Simulation summary

Calculations on neutral V_Te (site 3 of 3) in Ga8Te3Se4S (Pm) (32 atoms/cell) with HSE06+D3(BJ) yield a computed widest gap in the density of states around E_F of 0.812 eV and a computed highest occupied to lowest unoccupied eigenvalue gap of 0.812 eV.
Calculations on neutral V_Sn (site 2 of 3) in Sn5STe4 (C2/m) (30 atoms/cell) with DFT-r2SCAN yield a mean radial shift ⟨Δr⟩ of the defect's first neighbours (negative if inward) of -0.005 Å and a maximum host-atom displacement of 0.267 Å.
With PBEsol+D3, we obtain for a (10-10) film of Li3LaAs2 (about 11 Å thick) a CBM depth below vacuum of 3.63 eV.
Calculations on Zr3Co2RhCu3Si6 (F222) with MACE-MPA-0 (machine-learned potential) yield a mean atomic volume of 14.2 Å³/atom.
Calculations on the (010) surface of Ge3SSeTe (Cm) (7.9 Å film) with DFT-PBEsol yield a surface energy per unit area of 0.32 J/m2.
Calculations on a neutral Sr-on-Hf antisite in SrHfO3 (R-3c) (40-atom cell) with TM yield a computed widest gap in the density of states around E_F of 3.722 eV and a computed highest occupied to lowest unoccupied eigenvalue gap of 0.000 eV. When undoped SrHfO3 (cubic perovskite, Pm-3m) is measured, the band gap is 6.1 eV.
Calculations on Pt2Ag (P2_1/m) with DFT-PBEsol yield an enthalpy of formation of 0.01 eV/atom.
With vdW-DF-C09, we obtain for neutral Ir_i in CaTi2Ir2 (I4/mmm) (25-site supercell, all Δμ = 0 relative to the elemental phases) (remark: doubtful: it includes the strain energy of another functional's geometry) a formation enthalpy of 0.81 eV.